First-principles data

MoSi2 (molybdenum disilicide) in I4/mmm, fluorine trapped by the molybdenum vacancy, F coordinated by 1 Si; r2SCAN; lowest of the three local vibrational mode energies of F (host atoms fixed): 30 meV; intermediate ħω of the three localized F modes in a rigid host lattice: 30 meV; highest F vibrational frequency ħω in the rigid-lattice approximation: 66 meV